Calculations on trigonal intermetallic InAuPdSn [P3m1, #156] with DFT-PBEsol yield a formation energy from the elements of -0.4 eV/atom.

With DFT-PBEsol, we obtain for a (110)-oriented surface of gamma''-FeN (8.9 Å slab) (remark: doubtful) a N(E) within ~0.2 eV of E<sub>F</sub> of 0.641 states/eV per atom.

Calculations on a slab cut parallel to the (111) plane of intermetallic Ni<sub>3</sub>Fe (approximately 8 Å thick, with Pt on the outermost Ni sites) with revPBE yield an electron work function of 5.1 eV.

With PBE+D3(BJ), we obtain for Zn2Cl3Br [P3m1] an a of 3.608 Å, a unit-cell parameter c of 11.86 Å, a ρ of 3.939 g/cm3, an avg. NN distance r<sub>NN</sub> of 2.501 Å and an average bond length from Zn to its 6 closest atoms of 2.509 Å.